Computed values

Ga2Al2GeAs2Se (C2) by MACE-MPA-0+D3(BJ) (machine-learned potential) => incompressibility 70 GPa
Hg3ZnSe4 (I-42m) by PET-MAD-S 1.6 (machine-learned potential) => incompressibility 50 GPa
GaIn2PSb2 (P-4m2) by PBEsol => incompressibility 52 GPa
ZnCd4MgO6 (Pm) by PBEsol => incompressibility 89 GPa
CoSnGe (F-43m) by LDA => incompressibility 131 GPa
AuSr2 (Fm-3m) by r2SCAN => incompressibility 27 GPa
Al2NiRu2Ti (Cmmm) by PET-OMat-S (machine-learned potential) => incompressibility 192 GPa
BiLi2Rb (Fm-3m) by LDA => incompressibility 25 GPa